Simulation summary

Formula	Symmetry	Method	Result
Hf<sub>2</sub>ON<sub>2</sub>	P1	r²SCAN	hole mass (at 18° from [1−10]) 1.0 m_e; hole mass (at 18° from the normal to the ab plane) 1.4 m_e; hole mass (at 2° from [110]) 7.6 m_e
C<sub>8</sub>H<sub>16</sub>N<sub>2</sub>O<sub>4</sub>	P2<sub>1</sub>/c	r²SCAN+rVV10	hole mass (along b) 23 m_e; hole mass (at 33° from the normal to the bc plane) 31 m_e; hole mass (at 14° from [10−1]) 47 m_e
K<sub>3</sub>Tl<sub>3</sub>VBr<sub>8</sub>	R-3m	r²SCAN+U+rVV10	hole mass (in the ab plane) 6.0 m_e; hole mass (along c) 2.7 m_e
YPdF<sub>5</sub>	P-1	r²SCAN	hole mass (at 10° from the normal to the bc plane) 6.5 m_e; hole mass (at 16° from b) 21 m_e
tin monoxide (SnO)	P2<sub>1</sub>2<sub>1</sub>2<sub>1</sub>	r²SCAN	hole mass (along b) 0.30 m_e; hole mass (along a) 0.55 m_e; hole mass (along c) 1.5 m_e
CsRbPtH<sub>2</sub>	R3m	r²SCAN+rVV10	hole mass (in the ab plane) 33 m_e
TcRbCsF₆	No. 163	r²SCAN	hole mass (along c) 44 m_e
AgCoCrF<sub>6</sub>	P-31c	r²SCAN+U	hole mass (in the ab plane) 10 m_e; hole mass (along c) 4.3 m_e
TlHg<sub>2</sub>InBr<sub>4</sub>	P1	r²SCAN+rVV10	hole mass (at 6° from the normal to the bc plane) 0.43 m_e; hole mass (at 19° from [01−1]) 1.3 m_e; hole mass (at 22° from [011]) 3.3 m_e
CaScGa	Pnma	r²SCAN	hole mass (along a) 0.98 m_e; hole mass (along b) 1.0 m_e; hole mass (along c) 1.7 m_e
C<sub>4</sub>H<sub>10</sub>Cl<sub>4</sub>S<sub>2</sub>Te	P2<sub>1</sub>	r²SCAN+rVV10	hole mass (along b) 2.2 m_e; hole mass (at 4° from [10−1]) 3.6 m_e; hole mass (along [101]) 14 m_e
SmLa₃Cs₄Se₈	No. 166	r²SCAN+rVV10	hole mass (in the ab plane) 0.79 m_e; hole mass (along c) 3.5 m_e
HfTi<sub>2</sub>Pt<sub>4</sub>Sb<sub>4</sub>	I-42m	r²SCAN	hole mass (in the ab plane) 0.96 m_e; hole mass (along c) 1.2 m_e
KLiBaCl<sub>4</sub>	P2<sub>1</sub>/m	r²SCAN+rVV10	hole mass (along b) 0.56 m_e; hole mass (at 8° from the normal to the ab plane) 15 m_e; hole mass (at 8° from a) 16 m_e
PbErCuS<sub>3</sub>	Cmcm	r²SCAN	hole mass (along a) 1.1 m_e; hole mass (along b) 2.0 m_e; hole mass (along c) 3.6 m_e
SrBi<sub>2</sub>F<sub>8</sub>	C2/m	r²SCAN	hole mass (at 6° from [10−1]) 1.4 m_e; hole mass (at 22° from the normal to the ab plane) 2.6 m_e; hole mass (along b) 2.8 m_e
RbCrSnS<sub>4</sub>	Pm	r²SCAN+rVV10	hole mass (along b) 0.46 m_e; hole mass (along a) 6.9 m_e
C<sub>15</sub>H<sub>7</sub>NO<sub>3</sub>	P2<sub>1</sub>	r²SCAN+rVV10	hole mass (along b) 2.8 m_e; hole mass (at 5° from a) 11 m_e; hole mass (at 5° from the normal to the ab plane) 40 m_e
VS<sub>3</sub>	P2<sub>1</sub>/m	r²SCAN+rVV10	hole mass (normal to the ab plane) 1.3 m_e; hole mass (along b) 1.4 m_e; hole mass (along a) 4.6 m_e
CsRuH<sub>2</sub>Cl<sub>8</sub>	C2/m	r²SCAN+rVV10	hole mass (along a) 2.4 m_e; hole mass (along b) 5.0 m_e
LiAgSnBr<sub>4</sub>	Imma	r²SCAN+rVV10	hole mass (along c) 1.4 m_e; hole mass (along a) 2.0 m_e; hole mass (along b) 3.0 m_e
SmCoB5O10	P21/c	r²SCAN+U	hole mass (at 5° from c) 25 m_e; hole mass (along b) 27 m_e
Cs<sub>2</sub>K<sub>2</sub>RuO<sub>4</sub>	C2/m	r²SCAN	hole mass (along a) 10 m_e; hole mass (along b) 20 m_e
CaCdAsH	R-3m	r²SCAN	hole mass (in the ab plane) 0.29 m_e; hole mass (along c) 3.0 m_e